Simulation summary

Task: estimate the r²SCAN result for Y5NiSe4 [I4/m] (+2.4% biaxial strain in the (001) plane).
Answer: lattice parameter a 9.295 Å, cell parameter along the c axis 5.748 Å, theoretical density 5.478 g/cm3, mean NN distance 2.783 Å, d_min(Y–first shell) 2.679 Å and maximum distance from Y to its first-shell neighbors 3.128 Å